According to DFT (LDA), a neutral Te vacancy (next to 4 Ga and 2 In) in In2GaTe2Se (I4mm) (30-atom cell, from the pure elements) (remark: doubtful: it includes the strain energy of another functional's geometry) has a defect formation enthalpy ΔHf of 1.28 eV.